Crystal	Space group	Functional	avg. NN distance at the Sn site (9 neighbors) [Å]
monoclinic Ti<sub>2</sub>V<sub>2</sub>Si<sub>3</sub>Sn	Pm	GGA-PBE	2.749